First-principles data

At the r2SCAN with HSE06's shift level, amorphous Se-Ga-Ge (27 at.% Ga and 18 at.% Ge, balance Se) (remark: a learned potential made the glass) shows a refractive index at 1550 nm of 2.880.
At the r2SCAN with HSE06's shift level, amorphous Ge-Se-Sb (31 at.% Se and 26 at.% Sb, balance Ge) (remark: a learned potential made the glass) shows a refractive index at 1550 nm of 4.718.
According to r2SCAN with HSE06's shift, amorphous Ge-Se-Te (35 at.% Se and 29 at.% Te, balance Ge) (remark: a learned potential made the glass) has a refractive index at 1550 nm of 3.388.
At the r2SCAN with HSE06's shift level, amorphous Te-S-Si-Ge (38 at.% S, 12 at.% Si and 9 at.% Ge, balance Te) (remark: a learned potential made the glass) shows a refractive index at 1550 nm of 3.390.
According to r2SCAN with HSE06's shift, amorphous Ge-Se-In (43 at.% Se and 9 at.% In, balance Ge) (remark: a learned potential made the glass) has a refractive index at 1550 nm of 4.126.
According to r2SCAN with HSE06's shift, amorphous Te-Se-P (45 at.% Se and 5 at.% P, balance Te) (remark: a learned potential made the glass) has a refractive index at 1550 nm of 4.174.
At the r2SCAN with HSE06's shift level, amorphous S-Sb-Ge-Te (28 at.% Sb, 20 at.% Ge and 5 at.% Te, balance S) (remark: a learned potential made the glass) shows a refractive index at 1550 nm of 3.190.
According to r2SCAN with HSE06's shift, amorphous Se-Sb-Ge-Te (26 at.% Sb, 15 at.% Ge and 9 at.% Te, balance Se) (remark: a learned potential made the glass) has a refractive index at 1550 nm of 3.195.
At the r2SCAN with HSE06's shift level, amorphous Se-Te-Si (27 at.% Te and 21 at.% Si, balance Se) (remark: a learned potential made the glass) shows a refractive index at 1550 nm of 2.748.
At the r2SCAN with HSE06's shift level, amorphous As2Sb5Te3 (remark: a learned potential made the glass) shows a refractive index at 1550 nm of 5.773.
At the r2SCAN with HSE06's shift level, amorphous SiTe2S (remark: a learned potential made the glass) shows a refractive index at 1550 nm of 2.796.
At the r2SCAN with HSE06's shift level, amorphous Se-Sb-As (33 at.% Sb and 18 at.% As, balance Se) (remark: a learned potential made the glass) shows a refractive index at 1550 nm of 3.527.
At the r2SCAN with HSE06's shift level, amorphous Ge47Se53 (remark: a learned potential made the glass) shows a refractive index at 1550 nm of 3.315.
At the r2SCAN with HSE06's shift level, amorphous Te-Ge-Si (18 at.% Ge and 18 at.% Si, balance Te) (remark: a learned potential made the glass) shows a refractive index at 1550 nm of 3.599.